[dielectric-dependent r2SCAN hybrid on r2SCAN geometries] SiC in P63mc, interstitial Na at the Si core of the basal 30° Shockley partial, 4H polytype, Burgers vector 1/3⟨1-100⟩, line along ⟨11-20⟩, glide plane (0001), core structure: glide set, with its core atoms paired along the line, one defect per 12.3 Å of line (remark: the same calculation in r2SCAN missed its lab check in Si): binding energy to the dislocation in charge state +1 (positive = attractive) = 2.63 eV
[transition-state theory on rev-vdW-DF2//r2SCAN+rVV10] bare W(110) slab, reaction MoO2Cl2 → MoO2Cl* + Cl* at a full inhibitor layer of trimethoxy(propyl)silane (bound by Si(nPr)(OMe)3 → SiC5H13O2* + CH2O* + ½ H2; 2.0 per nm²), less one molecule per cell,, 10 Pa gas pressure, 1.48 nm² cell (remark: not checked against measurements; a higher saddle may lie on the way; from a constrained structure, not a true saddle; the reference layer relaxed to a lower form; with estimated vibrations): log10(r_net / s⁻¹) per site at 250 °C, competing reactions neglected = 4.2, log10(r_net / s⁻¹) per site at 400 °C, competing reactions neglected = 4.2, log10(r_net / s⁻¹) per site at 550 °C, competing reactions neglected = 4.1
[HSE] alpha-quartz germanium oxide in P3₁21, no. 152, interstitial H atom paired with an O monovacancy (Hᵢ–V_O), charge 0, spin 1/2, about C1 symmetry, nucleus: O with 2 Ge at 1.74 to 1.79 Å, 4.25 Å from the atom with the most spin (remark: this charge is never the stable one): ¹⁷O HFC principal value Aii (lowest in magnitude) = -43.6 MHz, oxygen-17 hyperfine interaction tensor eigenvalue with the middle absolute value = -44.7 MHz, oxygen-17 hyperfine interaction tensor eigenvalue farthest from zero = -78.1 MHz, core-polarization contribution to the ¹⁷O isotropic hyperfine coupling constant = 8.38 MHz
[HSE06 on r2SCAN geometries] am-InGaZnO₄, O atom (bonded to 1 In, 1 Ga and 1 Zn; 2.92 Å from the defect) at interstitial H (charge -1; as a hydroxyl; nearest metals Zn at 2.3 Å, Ga at 2.3 Å, Ga at 2.5 Å, Ga at 2.6 Å and Zn at 2.9 Å) (remark: such values missed their lab check; a learned potential made the glass; it may ionize in a larger cell; metals trap two of the electrons, and in HSE06 such forms are almost never as stable as charge +1): C_Q(¹⁷O) = 4.66 MHz
[rev-vdW-DF2//r2SCAN+rVV10] H-Si(110) surface with each top Si atom singly terminated, etch step (*Si)(*SiH)2SiH + HF(g) + H2O(g) → (*Si)(*SiH)2SiF + H2(g) + H2O(g) (HF replacing H, with H2O as the proton's relay), 1.25 nm² supercell (remark: r2SCAN+rVV10 missed its lab check on barriers): activation barrier relative to the adsorbed reactants = 1.15 eV, ΔETS vs. isolated reactants = 0.50 eV, energy barrier for the back reaction from the adsorbed product complex = 1.76 eV
[r2SCAN+rVV10] a free-standing (011) film of 8 cation layers cut from polar orthorhombic (Pca21) Hf0.5Zr0.5O2, polar axis c, Hf and Zr in alternate planes, with 2 × (O replaced by 2 F) on each face per 37 Å² cell (remark: not checked against measurements): Δd_1,2/d_bulk (cation layers counted from the positive-polarization face) = -6.2 %, Δd_2,3/d_bulk (cation layers counted from the positive-polarization face) = 2.8 %, Δd_3,4/d_bulk (cation layers counted from the positive-polarization face) = 0.1 %, Δd_4,5/d_bulk (cation layers counted from the positive-polarization face) = 1.5 %, Δd_5,6/d_bulk (cation layers counted from the positive-polarization face) = 0.0 %, Δd_6,7/d_bulk (cation layers counted from the positive-polarization face) = 0.4 %
[HSE] Co adatom on a freestanding 2H-MoSe₂ monolayer (remark: such values missed their lab check): (+1/0) defect level above the top of the valence band = 1.23 eV, (+1/0) defect level below the bottom of the conduction band = 0.75 eV, charge-state transition energy E(+1/0) on the absolute vacuum scale = -4.49 eV
[ωB97M-V/SMD//B3LYP-D4] the second transition state in the aqueous cleavage of the Ge-O bond of GeCl2(OH)-OGeH3 (a cluster model of GeO2) by HF with H3O⁺, 3 further explicit waters, etchant at 1 mol/L, its parts already together, associative path; at this point: H transfer: Ge–O(leaving group) Wiberg bond index = 0.66, IAO charge on the central Ge atom = 1.49 e, IAO charge q(O) of the leaving atom = -0.82 e
[PBEsol ΔSCF on r2SCAN+rVV10 geometries] gaseous imidazole, N atom (bonded to 2 C), isolated gas-phase molecule: nitrogen 1s ionisation energy referred to the vacuum level and calibrated against one measured line = 404.44 eV, EB(N 1s) − EB(N 1s of N bonded to 3 H in gas-phase NH₃) = -1.08 eV
[r2SCAN+rVV10] slab model of the orthorhombic Pca21 HfO₂ (101) surface (free-standing, 6 cation layers), Ps along c, 1×2 surface mesh, O²⁻ added to and removed from the positive and negative faces respectively, 1 each per 73 Å² cell (remark: not checked against measurements): mean cation q_Bader (cation layer 1 from the +P face) = 2.57 e, mean cation q_Bader (cation layer 2 from the +P face) = 2.64 e, mean cation q_Bader (cation layer 3 from the +P face) = 2.65 e, mean cation q_Bader (cation layer 4 from the +P face) = 2.66 e, mean cation q_Bader (cation layer 5 from the +P face) = 2.65 e, mean cation q_Bader (cation layer 6 from the +P face) = 2.58 e
[HSE06 (partly with r2SCAN force constants) + T-matrix and Boltzmann transport] BN in F-43m, Mg on B's site, charge -1, no free-carrier scattering, 1e20 defects/cm³ (remark: the same calculation in r2SCAN missed its lab check on dopants that give free carriers; the defect's scattering is probably a little low): mean phonon scattering rate at 3 THz due solely to defect-induced IFC changes = 0.17 ns⁻¹, mean phonon scattering rate at 4 THz due solely to defect-induced IFC changes = 0.56 ns⁻¹, mean phonon scattering rate at 6 THz due solely to defect-induced IFC changes = 3.6 ns⁻¹, mean phonon scattering rate at 8 THz due solely to defect-induced IFC changes = 19 ns⁻¹, mean phonon scattering rate at 12 THz due solely to defect-induced IFC changes = 240 ns⁻¹, mean phonon scattering rate at 16 THz due solely to defect-induced IFC changes = 130 ns⁻¹
[HSE] OsTa₂B₂ in P4/mnc, no. 128, r2SCAN-optimized geometry: G/A (ballistic) across (001) = 0.414 ×10¹⁵ S/m², G/A (ballistic) across (100) = 0.399 ×10¹⁵ S/m², G/A (ballistic) across (110) = 0.391 ×10¹⁵ S/m², G/A (ballistic) across (101) = 0.411 ×10¹⁵ S/m², G/A (ballistic) across (111) = 0.409 ×10¹⁵ S/m²